DFT-PBEsol run on VPdNi2Ge2 in P4mm, at 5 GPa finished: calculated VBM–CBM gap = 0.0 eV
PBEsol+DMFT run on AlB2-type chromium diboride, +1.5% biaxial strain in the (11-20) plane finished: calculated VBM–CBM gap = 0.0 eV [expt.: unstrained CrB2 (P6/mmm): band gap = 0 eV (a metal, no gap)]
DD-RSH-CAM run on ScIn2N3 in P3m1 finished: calculated VBM–CBM gap = 1.6 eV
DFT (LDA) run on C11b Cr₂Al in I4/mmm, -1% uniaxial strain along [100] finished: calculated VBM–CBM gap = 0.0 eV
DFT-HSE06 run on RhCuAl2 in P63mc finished: calculated VBM–CBM gap = 0.0 eV
DFT (LDA) run on monoclinic Sn₂BiSbSe₅ in Cm finished: calculated VBM–CBM gap = 0.0 eV
DFT (LDA) run on trigonal Ba₂MgS₃ in P3̄m1 finished: calculated VBM–CBM gap = 1.9 eV
TM run on rhombohedral ordered InSbS₁.₅Se₁.₅ in R3m, on the lattice of Bi2Sb2S3Se3 finished: calculated VBM–CBM gap = 0.9 eV
DFT-HSE06 run on trigonal SrBePH in P3m1 finished: calculated VBM–CBM gap = 2.1 eV
DFT-HSE06 run on hexagonal MgTi₂C in P6₃/mmc finished: calculated VBM–CBM gap = 0.0 eV
DFT-r2SCAN run on monoclinic Hf₂TeSe₄S₂ in C2 finished: calculated VBM–CBM gap = 1.8 eV
TPSSh run on trigonal ordered Ga₀.₅Al₀.₅As₀.₅Sb₀.₅ in P3m1, at 2 GPa finished: calculated VBM–CBM gap = 1.0 eV
DFT-r2SCAN run on tetragonal ordered Cs₀.₅Rb₀.₅HBr₂ in I422, on the lattice of CsRbH2Cl4 finished: calculated VBM–CBM gap = 5.4 eV
HSE12 run on monoclinic InHgBi₂P₂ in Pm finished: calculated VBM–CBM gap = 0.0 eV
rVV10 run on rhombohedral ZrSn₂Te₆ in R3̄ (remark: doubtful: it relaxed to a cell whose proportions differ from the given one's by over 8%) finished: calculated VBM–CBM gap = 0.0 eV
DD-r2SCANH run on orthorhombic KHO in Cmc2₁ finished: calculated VBM–CBM gap = 8.2 eV